DFT results

L10 NiFe (P4/mmm), +1.12% shear deformation between [100] and [001]
functional: EAM (force field)
strain energy: 1.337 meV per atom
τ_shear: 3.701 GPa